Calculated properties

When BaCaRu$_{2}$O$_{6}$ [Fm$\bar{3}$m] is calculated with MACE-MPA-0 (machine-learned potential), the volume per atom is 12.8 Å³/atom.
We ran LAK on Pb$_{2}$BiSb$_{3}$O$_{6}$S$_{6}$ [P1] (remark: doubtful) and found that its average electron effective mass is 0.84 m₀.
We ran PBEsol+D3(BJ) on In$_{4}$Te$_{2}$SeS [Cm] and found that its computed energy band gap is 0.18 eV.
When V$_{\mathrm{O}}^{0}$ (site 2 of 2) in Mg$_{2}$ZnO$_{3}$ [Immm] (30-atom supercell) is calculated with PBE, the computed widest gap in the density of states around E$_{F}$ is 2.107 eV and the computed highest occupied to lowest unoccupied eigenvalue gap is 2.107 eV.
When LaCo$_{2}$B$_{2}$ [I4/mmm] is calculated with PET-OMAD-S (machine-learned potential), the volume per atom is 12.8 Å³/atom.
We ran HSE06@PBE on a (100)-oriented surface of K$_{2}$HgO$_{2}$ [I4/mmm] (3.9 Å slab) and found that its computed energy band gap is 3.24 eV.
When a (11$\bar{2}$0)-oriented surface of α-NaFeO2-type potassium bismuth sulfide (10.4 Å slab) is calculated with HSE06, the electron affinity χ is 2.96 eV.
When CaCu5-type lanthanum pentanickel [P6/mmm] is calculated with PBEsol, the density of electronic states g(E) within roughly 0.4 eV on either side of the Fermi level is 1.078 states/eV per atom, the degree of spin polarisation around E$_{F}$ is -27.66 % and the highest spin magnetic moment among all atomic sites is 0.332 μB.
When H$_{\mathrm{i}}^{0}$ in Ga$_{3}$Al$_{3}$As$_{5}$Sb [P1] (24-atom supercell) is calculated with r2SCAN, the maximum host-atom displacement is 0.412 Å.
We ran PBE on a neutral Ga-on-B antisite in GaBSb2 [P-4m2] (64-atom cell, from the pure elements) and found that its defect formation enthalpy ΔH$_{f}$ is -1.53 eV.
We ran HSE06+D4 on In$_{\mathrm{Lu}}^{0}$ in a sheet of LuInAsCl (36-atom supercell) and found that its ionisation energy is 5.30 eV.
We ran r2SCAN on O$_{\mathrm{N}}$ (next to 2 Ti and 4 Zr) in Zr$_{4}$TiCN$_{4}$ [Immm] (doped with 12.5% oxygen) and found that its density of electronic states g(E) within roughly 0.4 eV on either side of the Fermi level is 0.324 states/eV per atom.
We ran revPBE on a (110)-oriented surface of B2 CoFe [Pm$\bar{3}$m] (12.1 Å slab) and found that its computed energy band gap is 0.00 eV. Experimentally, bulk CoFe (phase not stated) has a band gap of 0 eV (metallic, no gap).
We ran r2SCAN on a neutral As vacancy (next to 1 Al and 3 Ga) in GaAl2As2Sb [P3m1] (24-atom cell) and found that its mean radial displacement of the defect's first coordination shell (positive outward) is -0.343 Å and its maximum host-atom displacement is 0.952 Å.
We ran rev-vdW-DF2 on Br$_{\mathrm{S}}$ in ZrSnSSe$_{3}$ [P3m1] (1 in every 4 substituted) and found that its computed widest gap in the density of states around E$_{F}$ is 0.241 eV and its computed highest occupied to lowest unoccupied eigenvalue gap is 0.000 eV.
When ZnHgSTe [Pmm2] is calculated with HSEsol, the computed widest gap in the density of states around E$_{F}$ is 0.504 eV and the computed highest occupied to lowest unoccupied eigenvalue gap is 0.504 eV.